First-principles data

1. N GB diffusion in fcc Cu (along the Σ3(112)[1$\bar{1}$0] STGB): r²SCAN (remark: this method missed its lab check) segregation energy referenced to the solute's lowest-energy site in bulk Cu (negative values favor segregation) -0.39 eV